Simulation summary

thermal ALD of Cu on Cu(111) from Cu(P(CH3)3)(acac), then CH3CH(CH3)OH, doses: 10 Pa for 2 s then 100 Pa for 10 s, with 5 s purges, acac: acetylacetonate; a mean-field microkinetic model on optB88-vdW//rev-vdW-DF2 (worse than guessing on published processes) (remark: this model missed its lab check; the model has no sink for the precursor's carbon, so any that stays limits growth; no growth of Cu, with solid C favoured; that may be false, as this functional puts deposition too far uphill; not yet steady; a gap in growth may be false, as a full layer can jam in the model); net growth per cycle (GPC) of Cu at 300 °C 0.021 atoms/nm²